DFT results

[DFT (r2SCAN)] Au2AgGa [Pmc21]: magnetic moment = 0.00 μB per atom
[r²SCAN+rVV10] Mg₂(BO₃)(OH) [Pna2₁, No. 33]: magnetic moment = 0.00 μB per atom
[hybrid DFT (HSE06)] Na₂HfS₃ [C2/m, No. 12]: magnetic moment = 0.00 μB per atom
[r²SCAN+rVV10] CaBi₂SiO₆ [P2₁2₁2₁, No. 19]: magnetic moment = 0.00 μB per atom
[DFT (r2SCAN)] Hf₂TcPd [Fm-3m, No. 225]: magnetic moment = 0.00 μB per atom
[DFT (r2SCAN)] SrAl₃Ge₂ [P-6m2, No. 187]: magnetic moment = 0.00 μB per atom
[r²SCAN+U] TiVO4 [C2/m]: magnetic moment = 0.00 μB per atom
[r²SCAN+rVV10] Pb₂ZrO₅ [P2₁2₁2₁, No. 19]: magnetic moment = 0.00 μB per atom
[DFT (r2SCAN)] Ge₂IrO₆ [C2/c, No. 15]: magnetic moment = 0.00 μB per atom
[r²SCAN+U] Y2NiFeO6 [P21/c]: magnetic moment = 0.60 μB per atom
[DFT (r2SCAN)] Zn₃GeO₅ [P2, No. 3]: magnetic moment = 0.00 μB per atom
[DFT (r2SCAN)] Fe₂IrBe [P4₂/mmc, No. 131]: magnetic moment = 1.50 μB per atom
[r²SCAN+rVV10] Rb4Ge3SiTe6 [P21]: magnetic moment = 0.00 μB per atom
[DFT (r2SCAN)] U2ZnGa3 [P63/mmc]: magnetic moment = 0.00 μB per atom
[DFT (r2SCAN)] MoGa₂As₄ [P-6m2, No. 187]: magnetic moment = 0.00 μB per atom
[DFT (r2SCAN)] YAu3O6 [R-3m]: magnetic moment = 0.00 μB per atom